Simulation summary

Se1 Te1 Zn2 (Pmm2, orthorhombic), phosphorus-on-selenium substitution (site 2 of 2), 1 out of 6; r²SCAN; unit-cell parameter a: 4.141 Å; lattice constant b: 12.39 Å; lattice constant c: 5.896 Å; ⟨d⟩ from the doped site to its 4 NNs: 2.327 Å; volumetric strain based on volume per atom: -1.311 %
Br4 Cl2 K2 Nb1 (C2/m, monoclinic); r²SCAN; unit-cell parameter a: 12.27 Å; lattice constant b: 7.435 Å; lattice constant c: 7.545 Å; density: 3.425 g/cm3; mean nearest-neighbor separation: 2.666 Å; ∠(a, c) of the conventional cell: 127.7 degrees